| crystal | space group | case | functional | remark | result | measured |
|---|---|---|---|---|---|---|
| CrLiO2 | C2/m, no. 12 | - | optB86b-vdW | - | net magnetization 0.00 μB/atom | - |
| Al2Ga3InP2As4 | P1, no. 1 | - | PBEsol | - | maximum first-shell As–neighbour separation r_max 2.603 angstrom | - |
| K2ClBr | R-3m, no. 166 | ε_biax = +1.6% in the (0001) plane | PBE | - | strain energy 1.175 meV atom⁻¹; mean in-plane normal stress in the tension-positive convention 0.354 GPa | - |
| SiGe | Pmna, no. 53 | ε_biax = -1% in the (001) plane | PET-MAD-S 1.6 (machine-learned potential) | - | strain energy 1.723 meV atom⁻¹; mean in-plane normal stress in the tension-positive convention -1.331 GPa | - |
| SiNbAlC | P-3m1 | - | PBEsol | - | density of states N(E) averaged over approximately E_F ± 0.2 eV 0.423 states/eV per atom | - |
| AlGa5Sb6 | P3m1, no. 156 | external pressure of 6 GPa | r2SCAN+rVV10 | - | hole effective mass (harmonic mean over directions) 0.122 m0 | - |
| InB4P5 | Cm | - | PET-OMAD-S (machine-learned potential) | - | K_0 133 GPa | - |
| ZnHg2Te3 | C2, no. 5 | ε_biax = +2% in the (001) plane | LDA | doubtful | electron band mass 0.40 m0 | - |
| chalcopyrite ZnSnP2 | I-42d | - | GLLB-SC | - | hole effective mass (harmonic mean over directions) 0.190 m0 | - |
| WMo | Pmm2 | -2.4% uniaxial strain along [010] | PET-OMAD-S (machine-learned potential) | - | strain energy 7.944 meV atom⁻¹; uniaxial stress σ (positive in tension) -6.854 GPa | - |
| Fe2K2Cs4O5 | P42/mnm, no. 136 | - | PBE+U | - | volume 25.7 A^3/atom | - |
| ZrHfBr8 | P2, no. 3 | - | HSE06@PBE | - | computed E_g 4.21 eV | - |
| ZnPdPtCo | Pmm2, no. 25 | ε_biax = +1% in the (100) plane | PBE | - | electronic density of states at the Fermi level N(E_F) 0.862 states/eV per atom; avg. Fermi velocity v_F 2.844 10⁵ m/s; spin polarisation of the electronic states near the Fermi level -69.80 %; largest atomic spin magnetic moment 1.999 μB; strain energy 2.599 meV atom⁻¹; mean in-plane normal stress in the tension-positive convention 2.963 GPa | - |
| hexagonal Gd2O3 | P-3m1, no. 164 | - | HSE03 | - | net magnetization 2.80 μB/atom | - |
| BAlN2 | P3m1 | - | HSE06@PBE | - | computed smallest direct gap 6.515 eV | - |
| Ni3Co4W | P-4m2, no. 115 | - | PET-OMat-S (machine-learned potential) | - | Voigt–Reuss–Hill shear modulus 100.9 GPa; Hill Young's modulus E_H 260.4 GPa; C11 288.5 GPa; C12 163.1 GPa; C13 167.3 GPa; C33 291.1 GPa | - |
| NbTaS2Te2 | P-6m2, no. 187 | ε_biax = +1.5% in the (0001) plane | r2SCAN+rVV10 | - | density of states N(E) averaged over approximately E_F ± 0.2 eV 0.802 states/eV per atom | - |
| AlInN2 | R-3m, no. 166 | ε_biax = +0.5% in the (0001) plane | PBEsol | - | static dielectric constant 29.9 | - |
| Sn2Cs2Cl3Br3 | P-4m2, no. 115 | ε_[100] = +1.2%, uniaxial | MACE-MPA-0+D3(BJ) (machine-learned potential) | - | volume 37.0 A^3/atom | - |
| CdZn3O4 | Amm2 | +4.5% biaxial strain in the (001) plane | PBE | - | maximum first-shell Zn–neighbour separation r_max 2.084 angstrom; relative change in the (001) interplanar spacing -7.317 % | - |
| CoFe | Cmmm | - | PW91 | - | net magnetization 2.17 μB/atom | CoFe (phase not stated): saturation moment per atom = 2.4 μB (293 K) |
| Pb4SSe3 | I4/mmm, no. 139 | ε_[001] = +1.5%, uniaxial | PET-OMAD-S (machine-learned potential) | - | volume 28.1 A^3/atom | - |
| AlSc3N4 | P4/mmm, no. 123 | - | HSE06 | - | computed smallest direct gap 1.084 eV | - |
| ScCsOS | Pmm2, no. 25 | - | MACE-MPA-0 (machine-learned potential) | - | frequency of the lowest Γ-point optical mode (negative values denote imaginary frequencies) 59.02 cm⁻¹ | - |
| V2TaNbO8 | C222 | -4.5% biaxial strain in the (001) plane | SevenNet-0 (machine-learned potential) | - | strain energy 24.01 meV atom⁻¹; mean in-plane normal stress in the tension-positive convention -6.639 GPa | - |
| Pb5C2Ge2Sn | R3m, no. 160 | - | PBEsol | - | computed E_g 0.00 eV | - |
| sapphire (Al2O3) | - | external pressure of 15 GPa | LDA | - | frequency of the lowest Γ-point optical mode (negative values denote imaginary frequencies) 333.6 cm⁻¹ | - |
| Ga4PAsSb2 | Cm, no. 8 | ε_biax = +1.6% in the (001) plane | optB88-vdW | - | computed E_g 0.00 eV | - |
| Sc2O3 | R-3c, no. 167 | - | PBEsol | - | frequency of the lowest Γ-point optical mode (negative values denote imaginary frequencies) 205.4 cm⁻¹ | - |
| Ge | - | - | GFN1-xTB (tight binding) | - | calculated Vickers hardness (empirical relation) 4.893 GPa; longitudinal wave speed c_L in a polycrystal 4.770 km s⁻¹; v_t (polycrystal) 2.560 km s⁻¹; Debye temperature (elastic) 293.4 K | Vickers hardness = 780 kgf/mm² (diamond), longitudinal speed of sound = 5.5 km/s (single crystal), transverse speed of sound = 3.26 km/s, Debye temperature = 370 K (diamond) |
| WMoS2Se2 | P-6m2 | - | SevenNet-l3i5+D3(BJ) (machine-learned potential) | - | Voigt–Reuss–Hill shear modulus 23.47 GPa; Hill Young's modulus E_H 62.01 GPa; C11 172.2 GPa; C12 77.01 GPa; C13 17.54 GPa; C33 56.69 GPa | - |
| SnSi3Ge4 | R3m, no. 160 | ε_biax = -1.5% in the (0001) plane | PBE | - | relative change in the (0001) interplanar spacing 0.664 % | - |